gaseous Ti(NHtBu)(NMe2)3 by PBE0-D3(BJ) => shortest Ti-N bond length (center to ligand) 1.892 Å, max. Ti-N bond length (central atom to ligand) 1.915 Å, IAO charge on the central Ti 1.33 e, net Bader charge on the Ti center 2.12 e
gaseous Ti(NMe2)4(NMe3) by PBE0-D3(BJ) => shortest Ti-N bond length (center to ligand) 1.890 Å, max. Ti-N bond length (central atom to ligand) 4.472 Å, IAO charge on the central Ti 1.32 e, net Bader charge on the Ti center 2.12 e
gaseous Ti(NHEt)(NMe2)3 by PBE0-D3(BJ) => shortest Ti-N bond length (center to ligand) 1.895 Å, max. Ti-N bond length (central atom to ligand) 1.913 Å, IAO charge on the central Ti 1.33 e, net Bader charge on the Ti center 2.12 e
gaseous Ti(NH2)2(NMe2)2⁺, doublet, cation of: diamidobis(dimethylamido)titanium by ωB97X-D3(BJ) => center-to-ligand d_min(Ti–N) 1.839 Å, longest Ti–N distance from the central atom to a ligand 2.090 Å, smallest ∠(N–Ti–N) 97 deg, maximum N-Ti-N angle 116 deg
gaseous Ti(NH2)3⁻, singlet, anion of: triamidotitanium by ωB97X-D3(BJ) (remark: a ground state's spin is unsure; more diffuse functions might bind the anion more; the ion is at best metastable) => center-to-ligand d_min(Ti–N) 1.988 Å, longest Ti–N distance from the central atom to a ligand 1.994 Å, smallest ∠(N–Ti–N) 118 deg, maximum N-Ti-N angle 124 deg
gaseous Ti(NMe2)3(NiPr2) by PBE0-D3(BJ) => shortest Ti-N bond length (center to ligand) 1.904 Å, max. Ti-N bond length (central atom to ligand) 1.913 Å, IAO charge on the central Ti 1.31 e, net Bader charge on the Ti center 2.12 e
gaseous Ti(NMe2)3(SH) by PBE0-D3(BJ) => shortest Ti-N bond length (center to ligand) 1.871 Å, max. Ti-N bond length (central atom to ligand) 1.881 Å, d(Ti-S), centre to ligand 2.363 Å, IAO charge on the central Ti 1.24 e, net Bader charge on the Ti center 2.05 e
gaseous Ti(NMe2)4⁺, doublet, cation of: tetrakis(dimethylamido)titanium (TDMAT) by ωB97X-D3(BJ) => center-to-ligand d_min(Ti–N) 1.850 Å, longest Ti–N distance from the central atom to a ligand 2.133 Å, smallest ∠(N–Ti–N) 104 deg, maximum N-Ti-N angle 113 deg
gaseous Ti(NHMe)(NMe2)3 by PBE0-D3(BJ) => shortest Ti-N bond length (center to ligand) 1.895 Å, max. Ti-N bond length (central atom to ligand) 1.913 Å, IAO charge on the central Ti 1.33 e, net Bader charge on the Ti center 2.12 e
gaseous Ti(NH2)3(NMe2)⁻, doublet, anion of: triamido(dimethylamido)titanium by ωB97X-D3(BJ) => center-to-ligand d_min(Ti–N) 1.996 Å, longest Ti–N distance from the central atom to a ligand 2.005 Å, smallest ∠(N–Ti–N) 105 deg, maximum N-Ti-N angle 117 deg
gaseous Ti(NMe2)3(dmp), dmp: 3-dimethylaminopropyl by PBE0-D3(BJ) => shortest Ti-N bond length (center to ligand) 1.907 Å, max. Ti-N bond length (central atom to ligand) 2.515 Å, d(Ti-C), centre to ligand 2.134 Å, IAO charge on the central Ti 1.30 e, net Bader charge on the Ti center 2.07 e
gaseous Ti(NHMe)4, name: tetrakis(methylamido)titanium by ωB97X-D3(BJ) => center-to-ligand d_min(Ti–N) 1.887 Å, longest Ti–N distance from the central atom to a ligand 1.893 Å, smallest ∠(N–Ti–N) 107 deg, maximum N-Ti-N angle 113 deg